Calculated properties

- wurtzite GaN [P63mc], As on N's site next to Cd on Ga's site, charge 0, spin 1/2, about Cs symmetry: r2SCAN on HSE06 geometries net unpaired spin on all arsenic atoms combined 0.45 electrons, net unpaired spin on all cadmium atoms combined 0.10 electrons, net unpaired spin on all gallium atoms combined 0.04 electrons, net unpaired spin on all nitrogen atoms combined 0.41 electrons